First-principles data

When rhombohedral AuInPtSr (R3m, rhombohedral) is calculated with PBEsol, the bulk modulus is 61 GPa. When Zr3Mn2Pd (P4/mmm) is calculated with r2SCAN-L, the density of states within about 0.2 eV of the Fermi level is 0.450 states/eV per atom.